Q: What does HSE06@PBE give for ordered Sn0.25Si0.75C (P-43m) (uniaxially strained by -3.6% along [111])?
A: The theoretical smallest direct gap is 2.336 eV.

Task: estimate the DFT-PBE result for Ba2ScTaO6 (Pmm2) (uniaxially strained by -3% along [100]).
Answer: energy relative to the unstrained cell 11.26 meV/atom and uniaxial stress, positive in tension -8.418 GPa